DFT results

Formula; Space group; System; Method; Computed E_g [eV]
Sc7Ni2Te2; Imm2; -3% uniaxial strain along [100]; HSE06; 0.00
CdCsLuSe3; No. 63; -; r2SCAN; 2.67
F6PbPt; No. 166; -; HSE06; 3.74
Au4Cu3; I4/mmm; -; PBEsol; 0.00